Crystal  Symmetry  System  Functional  Result
CaBi2O6  P-31m  temperature: 300, carriers: electrons, doping: 19  r2SCAN  ratio of the best axis's peak power factor with electrons at 300 K by AMSET to the worst axis's at that doping 1.4; peak figure of merit with electrons at 300 K for an assumed lattice 0.09; electrons' deformation potential 4.4 eV; electronic permittivity, as AMSET was given it 4.3; static permittivity, as AMSET was given it 11.2; polar phonon's effective energy 52 meV
GeSb4Se8  F-43m  temperature: 300, carriers: electrons, doping: 19  r2SCAN  ratio of the best axis's peak power factor with electrons at 300 K by AMSET to the worst axis's at that doping 1.0; peak figure of merit with electrons at 300 K for an assumed lattice 0.65; electrons' deformation potential 1.6 eV; electronic permittivity, as AMSET was given it 12.2